(001) surface of Sn-containing Si at +1.3% strain and a relative Cl chemical potential of −0.03 eV
functional: r2SCAN
surface energy: 0.406 J/m²
distance to a phase boundary: 0.98 eV
segregation energy: -0.0762 eV